DFT results

wurtzite ZnO, Tc incorporated on the Zn sublattice, net spin 3 μB at charge +2 and 4 μB at charge +1, in a metastable form at charge +2 / DFT (r2SCAN) (remark: from an extrapolated curve; such barriers missed their lab check, and real ones can be far lower) / classical electron capture barrier at charge +2 from the configuration coordinate diagram: 0.19 eV / E_b (Marcus), electron capture, q = +2: 0.18 eV / Marcus barrier for valence-band hole capture by the +1 charge state: 0.01 eV
wurtzite GaN, complex of Ca incorporated on the Ga sublattice and P incorporated on the N sublattice, net spin 1 μB at charge 0 and 0 μB at charge -1 / hybrid DFT (HSE06) (remark: the pair isn't bound at some charges; such barriers missed their lab check, and real ones can be far lower) / classical electron capture barrier at charge 0 from the configuration coordinate diagram: 1.03 eV / E_b (Marcus), electron capture, q = 0: 1.14 eV / Marcus barrier for valence-band hole capture by the -1 charge state: 0.14 eV
MgO [Fm-3m], Ti incorporated on the Mg sublattice, net spin 0 μB at charge +2 and 1 μB at charge +1 / DD-r²SCAN (remark: the carrier changes its orbital on the way; from an extrapolated curve; such barriers missed their lab check, and real ones can be far lower) / classical electron capture barrier at charge +2 from the configuration coordinate diagram: 2.22 eV
zinc blende SiC, Mg incorporated on the Si sublattice, net spin 3 μB at charge +1 and 2 μB at charge 0 / hybrid DFT (HSE06) (remark: from an extrapolated curve; such barriers missed their lab check, and real ones can be far lower) / classical electron capture barrier at charge +1 from the configuration coordinate diagram: 1.35 eV / classical hole capture barrier at charge 0 from the configuration coordinate diagram: 0.02 eV
rutile SnO2 [P42/mnm], N on O's site, net spin 0 μB at charge +5 and 1 μB at charge +4 / DD-r²SCAN (remark: it has rearranged away from the named sites; the same atoms are lower as another defect; an unsure charge correction; from an extrapolated curve; such barriers missed their lab check, and real ones can be far lower) / classical electron capture barrier at charge +5 from the configuration coordinate diagram: 0.42 eV
corundum (Al2O3), Mo incorporated on the Al sublattice, net spin 2 μB at charge +1 and 3 μB at charge 0 / DFT (r2SCAN) (remark: such barriers missed their lab check, and real ones can be far lower) / classical hole capture barrier at charge 0 from the configuration coordinate diagram: 0.73 eV / Marcus barrier for valence-band hole capture by the 0 charge state: 0.66 eV
monoclinic Ga2O3, complex of S incorporated on the O sublattice and a missing Ga atom, on the Ga site with 4 O neighbours at a mean 1.84 Å and the O site with 3 Ga neighbours at a mean 1.91 Å, net spin 0 μB at charge -1 and 1 μB at charge -2, in a metastable form at charge -1 / DD-r²SCAN (remark: the same atoms are lower as another defect; a lower electronic state was found; one charge is never the lowest (negative U); one vibration describes it poorly; such barriers missed their lab check, and real ones can be far lower) / classical electron capture barrier at charge -1 from the configuration coordinate diagram: 0.18 eV
w-AlN, Sb incorporated on the N sublattice, net spin 0 μB at charge +4 and 1 μB at charge +3, in a metastable form at charge +3 / hybrid DFT (HSE06) (remark: one charge is never the lowest (negative U); the spin is unsure; a lower electronic state was found; an unsure charge correction; such barriers missed their lab check, and real ones can be far lower) / classical hole capture barrier at charge +3 from the configuration coordinate diagram: 0.06 eV / Marcus barrier for valence-band hole capture by the +3 charge state: 0.10 eV
rutile TiO2, Cr incorporated on the Ti sublattice, net spin 1 μB at charge +1 and 2 μB at charge 0 / HISS (remark: depends on the cell's size; the host also self-traps holes; such barriers missed their lab check, and real ones can be far lower) / classical hole capture barrier at charge 0 from the configuration coordinate diagram: 0.03 eV / Marcus barrier for valence-band hole capture by the 0 charge state: 0.03 eV
beta-Si3N4 [P6_3/m], complex of P incorporated on the Si sublattice and P incorporated on the Si sublattice, net spin 1 μB at charge -1 and 0 μB at charge -2 / HISS (remark: it has rearranged away from the named sites; one charge is never the lowest (negative U); such barriers missed their lab check, and real ones can be far lower) / classical electron capture barrier at charge -1 from the configuration coordinate diagram: 0.05 eV / E_b (Marcus), electron capture, q = -1: 0.02 eV / Marcus barrier for valence-band hole capture by the -2 charge state: 2.20 eV
monoclinic HfO2, complex of Ba incorporated on the Hf sublattice and F incorporated on the O sublattice, on the O site with 3 Hf neighbours at a mean 2.08 Å, net spin 1 μB at charge 0 and 0 μB at charge -1 / DD-r²SCAN (remark: one charge is never the lowest (negative U); such barriers missed their lab check, and real ones can be far lower) / classical electron capture barrier at charge 0 from the configuration coordinate diagram: 1.30 eV / E_b (Marcus), electron capture, q = 0: 1.75 eV
low quartz (SiO2), B at an interstitial site, net spin 0 μB at charge -1 and 1 μB at charge -2, in a metastable form at charge -2 / hybrid DFT (HSE06) (remark: such barriers missed their lab check, and real ones can be far lower) / classical electron capture barrier at charge -1 from the configuration coordinate diagram: 0.22 eV / E_b (Marcus), electron capture, q = -1: 0.20 eV
InGaZnO4 [P2/m], complex of Hf incorporated on the In sublattice and F at an interstitial site, with its cations ordered, on the In site with 6 O neighbours at a mean 2.19 Å, net spin 1 μB at charge +1 and 0 μB at charge 0, in a metastable form at charge 0 / HISS (remark: from an extrapolated curve; such barriers missed their lab check, and real ones can be far lower) / classical hole capture barrier at charge 0 from the configuration coordinate diagram: 0.01 eV
zinc-blende GaAs [F-43m], Si on As's site next to a vacancy of Ga, net spin 0 μB at charge -2 and 1 μB at charge -3 / HISS (remark: the pair isn't bound at some charges; from an extrapolated curve; such barriers missed their lab check, and real ones can be far lower) / classical electron capture barrier at charge -2 from the configuration coordinate diagram: 0.05 eV
c-In2O3, complex of N incorporated on the O sublattice and H at an interstitial site, net spin 0 μB at charge +2 and 1 μB at charge +1, in a metastable form at charge +2 / DD-r²SCAN (remark: one charge is never the lowest (negative U); a lower electronic state was found; one vibration describes it poorly; from an extrapolated curve; such barriers missed their lab check, and real ones can be far lower) / classical electron capture barrier at charge +2 from the configuration coordinate diagram: 0.33 eV / E_b (Marcus), electron capture, q = +2: 0.06 eV
cubic BN, H at an interstitial site, net spin 0 μB at charge +1 and 1 μB at charge 0 / DD-r²SCAN (remark: from an extrapolated curve; such barriers missed their lab check, and real ones can be far lower) / classical electron capture barrier at charge +1 from the configuration coordinate diagram: 0.91 eV
diamond cubic Si [Fd-3m], C on Si's site next to Pt on Si's site, net spin 0 μB at charge 0 and 1 μB at charge -1 / DD-r²SCAN (remark: from an extrapolated curve; such barriers missed their lab check, and real ones can be far lower) / classical electron capture barrier at charge 0 from the configuration coordinate diagram: 0.04 eV
zinc blende ZnS, N incorporated on the S sublattice, net spin 0 μB at charge +1 and 1 μB at charge 0 / DD-r²SCAN (remark: it has rearranged away from the named sites; one vibration describes it poorly; such barriers missed their lab check, and real ones can be far lower) / classical hole capture barrier at charge 0 from the configuration coordinate diagram: 0.98 eV
hexagonal La2O3 [P-3m1], C on O's site, net spin 1 μB at charge +3 and 2 μB at charge +2, in a metastable form at charge +3 / DD-r²SCAN (remark: one charge is never the lowest (negative U); such barriers missed their lab check, and real ones can be far lower) / classical electron capture barrier at charge +3 from the configuration coordinate diagram: 1.49 eV / E_b (Marcus), electron capture, q = +3: 1.22 eV
zinc blende SiGe, Zn incorporated on the Si sublattice, an ordered alloy, net spin 1 μB at charge -1 and 0 μB at charge -2 / HISS (remark: such barriers missed their lab check, and real ones can be far lower) / classical electron capture barrier at charge -1 from the configuration coordinate diagram: 0.36 eV